| crystal | system | theory | quadrupole coupling eQVzz/h of ⁶⁹Ga [MHz] | net spin on the atom (in its Voronoi cell) [electrons] |
|---|---|---|---|---|
| GaN (gallium mononitride) | point defect Fe_i, charge +1, spin 3/2, about C3v symmetry, nucleus: Ga with 4 N at 1.94 to 1.95 Å, 4.04 Å from the atom with the most spin, mean of 3 alike | DD-PBE0 on HSE06 geometries | 5.98 | 0.010 |